Calculated properties

According to r2SCAN on r2SCAN+rVV10 geometries, a surface Ti atom (bonded to 5 O, and to N of the adsorbate; 1.5 Å below the adsorbate-free surface's top heavy atom) beside the adsorbed product of the step O-H* + O-Ti(NMe2)3* → (O)2Ti(NMe2)2* + HNMe2 (earlier: Ti(NMe2)4 binds at O-H and loses NMe2 as HNMe2) on hydroxylated (001) face of anatase-phase TiO2 bearing 4.7 terminal OH groups per square nanometer (coverage 0.78 per nm²) (remark: the real surface's full reconstruction is left out; the product may have lower forms) has a Bader charge of Ti (ground state) of 2.29 e.

At the r2SCAN on r2SCAN+rVV10 geometries level, a surface Ti atom (bonded to H and 8 Si; level with the adsorbate-free surface's top heavy atom) beside reacted HBr (split into Br (on Ti) and H (on Si and Ti)) on bare C54-TiSi2(001) (coverage 0.64 per nm²) (remark: the thin slab distorts; the surface is metastable, as it has a lower form; other products may be lower) shows a Bader charge of Ti (ground state) of 1.25 e and a Bader charge of Ti (with the core hole, counting its charge) of 0.85 e.

At the r2SCAN on r2SCAN+rVV10 geometries level, a Ti atom (bonded to 4 F) of gaseous titanium tetrafluoride (TiF4) (isolated molecule) shows a Bader charge of Ti (ground state) of 2.39 e and a Bader charge of Ti (with the core hole, counting its charge) of 2.29 e.

According to r2SCAN on r2SCAN+rVV10 geometries, a surface Ti atom (bonded to 5 N, and to Si of the adsorbate; level with the adsorbate-free surface's top heavy atom) beside reacted SiH2Cl2 (split into ClH2Si (on Ti) and Cl (on Ti)) on clean TiN(100) (coverage 0.86 per nm²) (remark: other products may be lower) has a Bader charge of Ti (ground state) of 1.80 e and a Bader charge of Ti (with the core hole, counting its charge) of 1.42 e.

At the r2SCAN on r2SCAN+rVV10 geometries level, a Ti atom (bonded to 4 I, and to 3 O of the surface) of intact adsorbed TiI4 on hydroxylated alpha-phase Al2O3 (0001) with 15.3 × 10¹⁴ bridging OH groups per cm² (coverage 0.73 per nm²) (remark: less sure, as electrons probably drifted into a level that the hole pulls down) shows a Bader charge of Ti (with the core hole, counting its charge) of 1.59 e and an adsorbate's gain of Bader electrons with the core hole (which overstates the charge transfer) of 0.35.

At the r2SCAN+rVV10 level, Ti adatom on suspended single-layer 1H-MoS2 with a single Re_Mo substitution (where it lands) shows a Bader charge of Ti of 1.45 e, a Hirshfeld moment of Ti of 0.60 μB, a net spin moment of 1 μB, a shortest Ti-S distance of 2.20 Å and a shortest Ti-Re distance of 2.56 Å.

At the r2SCAN meta-GGA level, a Ti atom (bonded to 1 C at 1.88 Å and 5 N at 2.10 to 2.44 Å; bonded to the added C; 0.3 Å outside the electrode's outer plane) at C on O's site (2.2 Å into the monoclinic HfO2(010) from the electrode's outer plane) in a stack of TiN(001)/m-HfO2(010)/TiN(001) stack with 3.7 extra O atoms per nm² (remark: one small model of the interface) shows a Bader charge of Ti (ground state) of 1.89 e.

According to r2SCAN meta-GGA, Ti on W's site in amorphous W2C (mean over sites) (remark: a learned potential made the glass) has a Bader charge of Ti of 1.43 e, a Bader volume of Ti of 9.2 Å³, a magnetic moment of Ti of 0.0 μB and a distance from Ti to its nearest atom of 2.17 Å.

According to r2SCAN on r2SCAN+rVV10 geometries, a Ti atom (in C6H18N3Ti; bonded to 3 N, and to 2 O of the surface) of the adsorbed product of the step Ti(NMe2)4 → Ti(NMe2)3* + NMe2* on Mo(110) with half a monolayer of O adsorbed at three-fold hollows in a (2×1) pattern (coverage 0.89 per nm²) (remark: the product may have lower forms) has a Bader charge of Ti (ground state) of 2.06 e, a Bader charge of Ti (with the core hole, counting its charge) of 1.71 e and an adsorbate's gain of Bader electrons with the core hole (which overstates the charge transfer) of 1.07.

At the r2SCAN+rVV10 level, one Ti adatom on free-standing graphene with an isolated C vacancy at a biaxial tensile strain of 4% (where it lands) shows a Bader charge of Ti of 1.63 e, a Hirshfeld moment of Ti of 0.00 μB, a net spin moment of 0 μB and a shortest Ti-C distance of 1.94 Å.

According to r2SCAN+rVV10, single Ti atom on freestanding monolayer 1H-MoSe2 with an O_Se substitutional defect in the upper face (where it lands from above) has a Bader charge of Ti of 1.35 e, a Hirshfeld moment of Ti of 1.29 μB, a net spin moment of 2 μB, a shortest Ti-O distance of 1.98 Å, a shortest Ti-Se distance of 2.38 Å and a shortest Ti-Mo distance of 2.65 Å.

According to r2SCAN on r2SCAN+rVV10 geometries, a Ti atom (bonded to 4 F, and to 2 O of the surface) of intact adsorbed TiF4 on hydroxylated α-cristobalite SiO2(101) (single silanols, 4.9 OH/nm²) (coverage 0.61 per nm²) (remark: less sure, as electrons probably drifted into a level that the hole pulls down) has a Bader charge of Ti (with the core hole, counting its charge) of 2.29 e and an adsorbate's gain of Bader electrons with the core hole (which overstates the charge transfer) of 0.37.